Simulation summary

Hf(MeCp)2Me(OMe) adsorbed on Si(100)-(2×1), with one H on each dimer atom, coverage 0.42 per nm², intact by r2SCAN+rVV10 → shortest nonbonded Hf···H distance between adsorbate Hf and surface H 3.45 angstrom, maximum adsorption-induced Hf–C bond length change 0.027 angstrom